Calculated properties

Compound & Case & Theory & Remark & Result \\
\hline
amorphous In-Ga oxide (In:Ga = 1:1) & H atom (neighbours Ga at 1.71 Å (which has 4 O), Ga at 2.00 Å (4 O); nearest O at 2.36 and 2.58 Å) at interstitial H (charge -1; as H on metal; nearest metals Ga at 1.7 Å, Ga at 2.0 Å, In at 3.1 Å, In at 3.1 Å and In at 3.3 Å) & HSE06 on r2SCAN geometries & such values missed their lab check, which had only other elements; a learned potential made the glass; usually not the lowest form at this charge & ²H quadrupole coupling constant C_Q 0.040 MHz; η (EFG) 0.59 \\
isolated Pt adatom on Cu(110) under 1.5% biaxial tensile strain & - & transition-state theory on PBEsol with r2SCAN+rVV10's prefactor & not checked against measurements & per-path rate constant for hopping in the lowest-barrier direction at 25 °C 4300 s⁻¹; per-path rate constant for hopping in the lowest-barrier direction at 100 °C 230000 s⁻¹; per-path rate constant for hopping in the lowest-barrier direction at 250 °C 2.2e+07 s⁻¹; per-path rate constant for hopping in the lowest-barrier direction at 400 °C 2.7e+08 s⁻¹ \\